DFT results

According to SevenNet-l3i5 (machine-learned potential), S substituting for N in wurtzite GaN (P63mc) (1 in 18) has a substitutional energy of 1.2 eV.
According to DFT-LDA, an Au(Pt) center in orthorhombic platinum silicide (Pnma, no. 62) (sublattice concentration 1/16) (remark: doubtful: it includes the strain energy of another functional's geometry) has a substitutional energy of 1.8 eV.
According to PBE+D3(BJ), a Sn(As) center (site 2 of 4) in orthorhombic Al5GaAs6 (Pmm2, no. 25) (sublattice concentration 1/12) (remark: doubtful: it includes the strain energy of another functional's geometry) has a substitutional energy of 2.0 eV.
According to DFT-LDA, a Sn(Si) center in orthorhombic silicon disulfide (sublattice concentration 1/16) (remark: doubtful: it includes the strain energy of another functional's geometry) has a substitutional energy of 1.6 eV.
According to SCAN, In substituting for Ge in GeSi7 (Amm2) (1 in 4) (remark: doubtful: it includes the strain energy of another functional's geometry) has a substitutional energy of 1.3 eV.
According to DFT (PBE), a Cu(Cd) center in trigonal Hg2CdS3 (P3m1, no. 156) (sublattice concentration 1/4) (remark: doubtful) has a substitutional energy of 1.4 eV.
At the DFT (PBEsol) level, a W(Nb) center (site 5 of 8) in monoclinic Nb2CN (Pm, no. 6) (sublattice concentration 1/16) (remark: doubtful: the cells may differ in a second way, such as a distortion that only some of them made, so their differences needn't come from the stated change) shows a substitutional energy of 1.8 eV.
According to DFT (PBE), F substituting for O (next to 1 Ga) in ZnTlGaO4 (R3m) (1 in 16) has a substitutional energy of -1.1 eV.
According to SevenNet-0 (machine-learned potential), a N(O) center (next to 1 Cd and 3 Ga) in rhombohedral Ga3InCd2O8 (R-3m, no. 166) (sublattice concentration 1/16) has a substitutional energy of 4.4 eV.
According to r2SCAN meta-GGA, a Nb(W) center in tetragonal ordered W0.5Mo0.5O3 (P4mm, no. 99) (sublattice concentration 1/4) (remark: doubtful: it includes the strain energy of another functional's geometry) has a substitutional energy of 0.1 eV.
According to TPSS, a W(Zr) center in trigonal ZrHf2C3 (P-3m1, no. 164) (sublattice concentration 1/4) (remark: doubtful: it includes the strain energy of another functional's geometry) has a substitutional energy of 1.9 eV.
According to rVV10, Sn substituting for Bi (next to 2 S and 4 Te) in Bi4Sb2STe8 (P-1) (1 in 8) has a substitutional energy of 0.1 eV.
According to DFT (PBE), an Al(Ge) center in orthorhombic ordered Sn0.5Ge0.5O2 (Cmmm, no. 65) (sublattice concentration 1/4) has a substitutional energy of -1.9 eV.
At the DFT (PBEsol) level, As substituting for Ge (3-fold site) in SnSi2CGe2 (P3m1) (under -2% of biaxial strain in the (0001) plane (on the ordered crystal's own axes), 1 in 8) shows a substitutional energy of 0.3 eV.
According to DFT-LDA, an As(Se) center in rhombohedral ordered ZnSe0.5Te0.5 (R3m, no. 160) (sublattice concentration 1/7) (remark: doubtful: it includes the strain energy of another functional's geometry) has a substitutional energy of 1.6 eV.
According to DFT (PBEsol), a Hf(In) center (site 1 of 2) in monoclinic AlGa2In2P5 (Cm, no. 8) (sublattice concentration 1/6) has a substitutional energy of 0.1 eV.